Computed values

When gaseous AlBr3(thf) (name: tribromo(tetrahydrofuran)aluminium) is calculated with B2GP-PLYP-D3(BJ)//ωB97X-D3(BJ) (remark: not checked against measurements), the vertical ionization energy is 9.72 eV, the AIE is 9.13 eV, the EA (adiabatic, anion made up of loosely associated fragments) is 0.16 eV and the vertical electron detachment energy of the weakly bound anionic fragment complex is 2.83 eV.
We ran ωB97M-V//ωB97X-D3(BJ) on gaseous HfH2Cl (name: chlorodihydridohafnium) (remark: not checked against measurements) and found that its vertical ionization energy is 7.89 eV, its AIE is 7.40 eV and its vertical electron affinity is 0.68 eV.
When gaseous SiH2(NCO) (name: dihydrido(isocyanato)silicon) is calculated with ωB97M-V//ωB97X-D3(BJ) (remark: not checked against measurements), the vertical ionization energy is 8.46 eV, the AIE is 7.44 eV, the vertical electron affinity is 1.25 eV, the adiabatic electron affinity E$_{ea}$ is 1.95 eV and the anion vertical detachment energy is 2.56 eV.
When gaseous Ni(MeCp)2 (name: bis(methylcyclopentadienyl)nickel) is calculated with B2GP-PLYP-D3(BJ)//ωB97X-D3(BJ) (remark: spin-contaminated), the vertical ionization energy is 6.65 eV.